DFT results

rev-vdW-DF2 predicts that a sheet of 1T'-tungsten(IV) telluride [P21/m] (1 monolayer) has a density of states within about 0.2 eV of the Fermi level of 0.157 states/eV per atom.

DFT (LDA) gives the (110) face of Ir4Rh4Ni [I4/mmm] (thickness t = 11.3 Å) a density of states within about 0.2 eV of the Fermi level of 1.340 states/eV per atom.

DFT (r2SCAN) gives the (110) face of RhNi4Cu4 [I4/mmm] (thickness t = 10.7 Å) a density of states within about 0.2 eV of the Fermi level of 0.972 states/eV per atom, a spin polarisation near the Fermi level of -60.13 % and a largest spin moment on one atom of 0.857 μB.

DFT (r2SCAN) predicts that the (010) face of Sc4CN [C2/m] (thickness t = 6.5 Å) has a density of states within about 0.2 eV of the Fermi level of 0.914 states/eV per atom.

hybrid DFT (HSE06) predicts that the (110) face of Ca2Cr3O8 [C2/m] (thickness t = 5.1 Å) (remark: doubtful: the run may have ended in a false, metastable or unconverged electronic or spin state) has a density of states within about 0.2 eV of the Fermi level of 0.250 states/eV per atom.

DFT (PBEsol) gives the (100) face of YFeB [P4/nmm] (thickness t = 8.8 Å) a density of states within about 0.2 eV of the Fermi level of 0.901 states/eV per atom and a largest spin moment on one atom of 0.000 μB.

r2SCAN+SOC predicts that the (10-10) face of ScAuIn [P-62m] (thickness t = 17.6 Å) has a density of states within about 0.2 eV of the Fermi level of 0.495 states/eV per atom.

hybrid DFT (HSE06) gives the (10-10) face of In5Bi [R32] (thickness t = 9.9 Å) (remark: doubtful: the cells may differ in a second way, such as a distortion that only some of them made, so their differences needn't come from the stated change) a density of states within about 0.2 eV of the Fermi level of 0.310 states/eV per atom.

DFT (PBEsol) gives TiNiSi [P-62m] a density of states within about 0.2 eV of the Fermi level of 0.647 states/eV per atom, a shear modulus (Hill average) of 105.9 GPa, a Young's modulus (Hill average) of 267.4 GPa, an elastic constant C11 of 306.3 GPa, an elastic constant C12 of 121.2 GPa and an elastic constant C13 of 134.6 GPa.

DFT (LDA) predicts that the (100) face of SrScPd2Al [I-4m2] (thickness t = 8.5 Å) (remark: doubtful) has a density of states within about 0.2 eV of the Fermi level of 0.772 states/eV per atom.

DFT (PBEsol) predicts that the (111) face of Y2Ni6B [Fm-3m] (thickness t = 17.8 Å) (remark: doubtful: the average over energy may be far from the value at the Fermi level itself, and can even change the other way) has a density of states within about 0.2 eV of the Fermi level of 0.536 states/eV per atom.

DFT (PBEsol) gives a (101) film of Nb8Ru (approx. thickness: 9 Å, orientation: {310} (parent cubic basis)) a density of states within about 0.2 eV of the Fermi level of 1.022 states/eV per atom.

r2SCAN+rVV10 predicts that the (110) face of Mn3Co [Fm-3m] (thickness t = 7.9 Å) has a density of states within about 0.2 eV of the Fermi level of 0.578 states/eV per atom, a spin polarisation near the Fermi level of -41.26 % and a largest spin moment on one atom of 3.969 μB.

optB88-vdW predicts that the (11-20) face of Sc2SnN [P63/mmc] (thickness t = 8.2 Å) has a density of states within about 0.2 eV of the Fermi level of 0.618 states/eV per atom.

DFT (r2SCAN) predicts that the (100) surface of Ta4AlGe [I422] (12.5 Å film) has a density of states within about 0.2 eV of the Fermi level of 0.641 states/eV per atom.

SOGGA predicts that Ti5Ni3 [P4/mmm] has a density of states within about 0.2 eV of the Fermi level of 1.100 states/eV per atom.

HSE12s predicts that the (100) face of Ba8Ca [I4/mmm] (thickness t = 12.8 Å) (remark: doubtful: the cells may differ in a second way, such as a distortion that only some of them made, so their differences needn't come from the stated change) has a density of states within about 0.2 eV of the Fermi level of 1.532 states/eV per atom.

DFT (PBEsol) gives the (11-20) face of InGa4Bi [P6/mmm] (thickness t = 7.1 Å) (remark: doubtful) a density of states within about 0.2 eV of the Fermi level of 0.412 states/eV per atom.

DFT (r2SCAN) predicts that a (100) film of AgIn (about 13 Å thick (on the ordered crystal's own axes), with Sn for the outermost In) has a density of states within about 0.2 eV of the Fermi level of 0.396 states/eV per atom.

DFT (r2SCAN) predicts that the (11-20) face of La2PtAl [R3m] (thickness t = 6.8 Å) has a density of states within about 0.2 eV of the Fermi level of 0.950 states/eV per atom.

BEEF-vdW predicts that the (110) face of TaMo2Si6 [C2/m] (thickness t = 8.5 Å) has a density of states within about 0.2 eV of the Fermi level of 0.458 states/eV per atom.

r2SCAN+SOC predicts that Zr2TiN [Immm] has a density of states within about 0.2 eV of the Fermi level of 0.655 states/eV per atom and a mean Fermi velocity of 3.129 10⁵ m/s.

r2SCAN+SOC predicts that the (10-10) face of MgZr6Bi2 [P-62m] (thickness t = 20.2 Å) has a density of states within about 0.2 eV of the Fermi level of 0.835 states/eV per atom.

DFT (PBEsol) gives the (11-20) face of ordered Ba0.75Ca0.25 [P-6m2] (thickness t = 8.4 Å) (remark: doubtful: a label or description may not fit the structure that was computed) a density of states within about 0.2 eV of the Fermi level of 1.569 states/eV per atom.

hybrid DFT (HSE06) gives the (110) surface of TiTa2C2 [C2/c] (17.7 Å film) a density of states within about 0.2 eV of the Fermi level of 0.338 states/eV per atom.

DFT (PBEsol) predicts that the (100) face of MgNi5 [Cmmm] (thickness t = 10.7 Å) has a density of states within about 0.2 eV of the Fermi level of 1.437 states/eV per atom, a spin polarisation near the Fermi level of -66.16 % and a largest spin moment on one atom of 0.640 μB.

optB88-vdW gives L12 ScRh3 a density of states within about 0.2 eV of the Fermi level of 0.873 states/eV per atom and a mean Fermi velocity of 4.167 10⁵ m/s.

DFT (PBEsol) gives the (10-10) face of BaNi3 [R-3m] (thickness t = 11.7 Å) a density of states within about 0.2 eV of the Fermi level of 1.155 states/eV per atom.

optPBE-vdW predicts that Pu2Ni2Sn [P4/mbm] (remark: not the ground state) has a density of states within about 0.2 eV of the Fermi level of 2.994 states/eV per atom, a spin polarisation near the Fermi level of 82.92 % and a largest spin moment on one atom of 5.034 μB.

DFT (PBEsol) gives the (100) face of InSbTe4 [C2/m] (thickness t = 11.1 Å) a density of states within about 0.2 eV of the Fermi level of 0.607 states/eV per atom.

hybrid DFT (HSE06) gives the (11-20) face of Ag2Cu7 [P-31m] (thickness t = 6.8 Å) (remark: doubtful) a density of states within about 0.2 eV of the Fermi level of 0.252 states/eV per atom.

hybrid DFT (HSE06) predicts that the (11-20) face of MgHf4InN2 [P-6m2] (thickness t = 6.4 Å) has a density of states within about 0.2 eV of the Fermi level of 0.415 states/eV per atom.